At the scalar-relativistic CCSD(T) level, an isolated pair of neutral Pd and Bi atoms (lowest electronic state found, relative to the separate atoms) (remark: not checked against measurements; lacks spin-orbit coupling, which matters here) shows a pair interaction energy at an interatomic distance of 2 Å of 1.448 eV, a pair interaction energy at an interatomic distance of 2.2 Å of -0.618 eV and a pair interaction energy at an interatomic distance of 2.4 Å of -1.380 eV.
At the PBEsol ΔSCF on r²SCAN+rVV10 geometries level, a C atom (bonded to H, N and C; one of 2 alike) of intact adsorbed pyridine on bare monoclinic HfO2(-111) (coverage 0.76 per nm²) (remark: not checked against measurements) shows a core-level C 1s binding-energy shift (relative to C bonded to H, N and C in gaseous pyridine) of 0.01 eV.